When an ordered monolayer of the thiol C2H6S (R-SH → RS* + ½ H2, R = ethyl) on adsorbate-free W(110) surface (packing density 4.04 molecules/nm², 2 per supercell) is calculated with rev-vdW-DF2 (remark: not checked against measurements), the grafting energy per molecule from the vapour onto the ungrafted surface (favourable when negative) is -2.51 eV, the SAM formation energy per area vs the unfunctionalized surface and gas-phase precursor (favorable when negative) is -10.2 eV/nm² and the substrate work function before coating is 5.10 eV.
We ran optB88-vdW on rev-vdW-DF2 geometries on an ordered monolayer of the phosphonic acid C10H6F17O3P (R-PO(OH)2 → RPO3H* + H*, R = 1H,1H,2H,2H-perfluorodecyl, H* on a surface anion) on clean (-111) surface of monoclinic HfO2 (packing density 2.29 molecules/nm², 1 per supercell) (remark: not checked against measurements; protons moved, so the layer isn't quite the equation's product) and found that its grafting energy per molecule from the vapour onto the ungrafted surface (favourable when negative) is -4.80 eV.
When an ordered monolayer of the phosphonic acid C2H7O3P (R-PO(OH)2 → RPO3H* + H*, R = ethyl, H* on a surface anion) on anatase-type TiO2 with a clean exposed (101) plane (packing density 5.17 molecules/nm², 2 per supercell) is calculated with optB88-vdW on rev-vdW-DF2 geometries (remark: not checked against measurements; protons moved, so the layer isn't quite the equation's product), the grafting energy per molecule from the vapour onto the ungrafted surface (favourable when negative) is -2.19 eV.
When an ordered monolayer of the thiol C12H23F3S (R-SH → RS* + ½ H2, R = 12,12,12-trifluorododecyl) on adsorbate-free Cu(100) surface (packing density 4.51 molecules/nm², 2 per supercell) is calculated with r2SCAN+rVV10 on rev-vdW-DF2 geometries (remark: not checked against measurements; without the metal adatoms that real thiolates bind), the grafting energy per molecule from the vapour onto the ungrafted surface (favourable when negative) is -2.70 eV.
When an ordered monolayer of the carboxylic acid C11H5F17O2 (R-COOH → RCOO* + H*, R = 1H,1H,2H,2H-perfluorodecyl, H* on a surface anion) on clean (001) surface of monoclinic WO3 (packing density 3.69 molecules/nm², 2 per supercell) is calculated with rev-vdW-DF2 (remark: not checked against measurements; protons moved, so the layer isn't quite the equation's product), the grafting energy per molecule from the vapour onto the ungrafted surface (favourable when negative) is -1.99 eV and the SAM formation energy per area vs the unfunctionalized surface and gas-phase precursor (favorable when negative) is -7.4 eV/nm².
We ran optB88-vdW on rev-vdW-DF2 geometries on an ordered monolayer of the amine C18H39N (R-NH2 → RNH2*, R = octadecyl) on clean (100) facet of TiN (packing density 3.2 molecules/nm², 2 per supercell) (remark: not checked against measurements) and found that its grafting energy per molecule from the vapour onto the ungrafted surface (favourable when negative) is -3.00 eV.
When an ordered monolayer of C6H6O (R-OH → RO* + H*, R = phenyl, H* on a surface anion) on clean alpha-Al2O3 (0001) (packing density 3.41 molecules/nm², 2 per supercell) is calculated with optB88-vdW on rev-vdW-DF2 geometries (remark: not checked against measurements), the grafting energy per molecule from the vapour onto the ungrafted surface (favourable when negative) is -2.40 eV.
We ran BEEF-vdW on rev-vdW-DF2 geometries on an ordered monolayer of the carboxylic acid C9H18O2 (R-COOH → RCOO* + H*, R = octyl, H* on a surface anion) on clean (-111) surface of monoclinic ZrO2 (packing density 4.51 molecules/nm², 2 per supercell) (remark: not checked against measurements) and found that its grafting energy per molecule from the vapour onto the ungrafted surface (favourable when negative) is -1.92 eV.
When an ordered monolayer of the carboxylic acid C9H18O2 (R-COOH → RCOO* + ½ H2, R = octyl) on adsorbate-free Ta(110) surface (packing density 3.72 molecules/nm², 2 per supercell) is calculated with optB88-vdW on rev-vdW-DF2 geometries (remark: not checked against measurements; a carboxylate has bent over, and binds through its carbon too), the grafting energy per molecule from the vapour onto the ungrafted surface (favourable when negative) is -4.31 eV.
We ran BEEF-vdW on rev-vdW-DF2 geometries on an ordered monolayer of the thiol C12H26S (R-SH → RS* + ½ H2, R = dodecyl) on adsorbate-free Ru(0001) surface (packing density 4.54 molecules/nm², 2 per supercell) (remark: not checked against measurements) and found that its grafting energy per molecule from the vapour onto the ungrafted surface (favourable when negative) is -2.45 eV and its substrate work function before coating is 5.23 eV.
We ran r2SCAN+rVV10 on rev-vdW-DF2 geometries on an ordered monolayer of the phosphonic acid C18H39O3P (R-PO(OH)2 → RPO3H* + H*, R = octadecyl, H* on a surface anion) on clean (111) facet of Cu2O (packing density 4.84 molecules/nm², 3 per supercell) (remark: not checked against measurements; a non-stoichiometric surface may be more stable; not every molecule is bonded to the surface; protons moved, so the layer isn't quite the equation's product; includes a rearrangement of the surface) and found that its grafting energy per molecule from the vapour onto the ungrafted surface (favourable when negative) is -3.58 eV.
We ran optB88-vdW on rev-vdW-DF2 geometries on an ordered monolayer of the phosphonic acid C10H6F17O3P (R-PO(OH)2 → RPO3* + H2, R = 1H,1H,2H,2H-perfluorodecyl) on adsorbate-free Mo(110) surface (packing density 3.58 molecules/nm², 1 per supercell) (remark: not checked against measurements) and found that its grafting energy per molecule from the vapour onto the ungrafted surface (favourable when negative) is -4.55 eV.